[LAK ΔSCF on r²SCAN geometries] a-InGaZnO (In:Ga:Zn = 3:1:1), O atom (neighbours In at 2.09 Å (which has 4 O), In at 2.10 Å (5 O), Ga at 2.10 Å (5 O), In at 2.15 Å (6 O); 2.67 Å from the defect) at an O vacancy with one H 2.2 Å away (charge -1; as H on metal; the missing O was bonded to 4 In; the metals nearest to the vacant site are In at 1.8 Å, In at 2.0 Å, In at 2.4 Å, In at 2.6 Å and In at 3.7 Å) (remark: not checked against measurements; a learned potential made the glass; it may ionize in a larger cell; metals trap two of the electrons, and in HSE06 such forms are almost never as stable as charge +1; without the cell's charged background, about 0.2 eV higher per unit of positive charge): core-level O 1s binding-energy shift (relative to its element's mean in the defect-free film) = -0.24 eV
[HSE06 ΔSCF on r²SCAN geometries] amorphous In-Ga-Zn oxide (In:Ga:Zn = 2:1:2), O atom (of a hydroxyl; neighbours Zn at 2.03 Å (which has 4 O), In at 2.15 Å (6 O), In at 2.29 Å (6 O); H at 1.011 Å; 1.01 Å from the defect) at interstitial H (charge +1; as a hydroxyl; nearest metals In at 2.6 Å, Zn at 2.7 Å, In at 2.7 Å, Ga at 2.7 Å and In at 3.0 Å) (remark: a learned potential made the glass; without the cell's charged background, about 0.2 eV higher per unit of positive charge): core-level O 1s binding-energy shift (relative to its element's mean in the defect-free film) = 1.25 eV
[HSE06 ΔSCF on r²SCAN geometries] amorphous In-Ga mixed oxide with a molar In-to-Ga ratio of 2:1, O atom (neighbours In at 2.06 Å (which has 6 O), In at 2.18 Å (6 O), In at 2.24 Å (6 O), In at 2.48 Å (5 O); 2.58 Å from the defect) at an O vacancy holding one H (charge +1; as H on metal; the missing O was bonded to 2 In and 1 Ga; nearest metals Ga at 1.9 Å, In at 2.1 Å, In at 2.7 Å, In at 3.3 Å and In at 3.5 Å) (remark: not checked against measurements; a learned potential made the glass; without the cell's charged background, about 0.2 eV higher per unit of positive charge): core-level O 1s binding-energy shift (relative to its element's mean in the defect-free film) = 0.17 eV
[HSE06 ΔSCF] Al2O3 on Ga-terminated GaAs(001), O atom (bonded to 1 Al at 1.76 Å, 1 Ga at 1.85 Å and 1 Mg at 1.99 Å; bonded to the added Mg; 0.5 Å into the amorphous Al2O3 from the interface) at a Ga dangling bond (backed by two As and one O) with Mg in place of the Ga (charge 0; at the interface) in a stack (remark: atoms' shifts narrowly missed their lab check; one small model of the interface; includes a wider rearrangement of the stack; atoms move off their sites; the defect has rebonded away from its first site): core-level O 1s binding-energy shift (relative to the same atom without the defect) = -0.08 eV
[PBEsol ΔSCF on r²SCAN+rVV10 geometries] bare Cu(100), O atom (bonded to C, and to Cu of the surface; accepting an H bond from O) of intact adsorbed acetylacetone (enol), coverage 0.99 per nm² (remark: not checked against measurements): core-level O 1s binding-energy shift (relative to O bonded to C in gaseous Hacac, after adding the adsorbate-free surface's work function) = -1.75 eV
[LAK ΔSCF on r²SCAN geometries] amorphous Ga-Zn oxide (Ga:Zn = 1:1), O atom (neighbours Zn at 1.98 Å (which has 4 O), Zn at 1.98 Å (4 O), Zn at 2.01 Å (4 O), Zn at 2.03 Å (4 O); 2.69 Å from the defect) at an O vacancy (charge +2; the missing O was bonded to 1 Ga and 2 Zn; nearest metals Zn at 1.9 Å, Ga at 2.4 Å, Zn at 2.4 Å, Ga at 2.7 Å and Zn at 2.8 Å) (remark: not checked against measurements; a learned potential made the glass; without the cell's charged background, about 0.2 eV higher per unit of positive charge): core-level O 1s binding-energy shift (relative to its element's mean in the defect-free film) = -0.21 eV
[LAK ΔSCF on r²SCAN geometries] amorphous Ga-Zn mixed oxide with a molar Ga-to-Zn ratio of 5:1, O atom (of a hydroxyl; neighbours Ga at 1.89 Å (which has 5 O), Ga at 1.89 Å (4 O); H at 1.001 Å; 1.0 Å from the defect) at interstitial H (charge -1; as a hydroxyl; nearest metals Ga at 2.4 Å, Ga at 2.5 Å, Ga at 2.5 Å, Ga at 2.6 Å and Zn at 2.6 Å) (remark: a learned potential made the glass; metals trap two of the electrons; includes a lasting rearrangement of the glass; without the cell's charged background, about 0.2 eV higher per unit of positive charge): core-level O 1s binding-energy shift (relative to its element's mean in the defect-free film) = 1.37 eV
[r²SCAN ΔSCF] amorphous In-Zn oxide (In:Zn = 5:1), O atom (of a hydroxyl; neighbours In at 2.18 Å (which has 6 O), In at 2.29 Å (6 O), In at 2.56 Å (6 O); H at 0.975 Å; 0.97 Å from the defect) at interstitial H (charge +1; as a hydroxyl; nearest metals Zn at 2.5 Å, In at 2.6 Å, In at 2.7 Å, In at 2.9 Å and In at 3.1 Å) (remark: a learned potential made the glass; without the cell's charged background, about 0.2 eV higher per unit of positive charge): core-level O 1s binding-energy shift (relative to its element's mean in the defect-free film) = 1.13 eV